Simulation summary

Ni3Cu2Zn3 in #71, +3% (001) biaxial strain / PET-OMat-S (machine-learned potential) / strain energy per atom 17.69 meV per atom / mean biaxial stress (tension positive) 7.307 GPa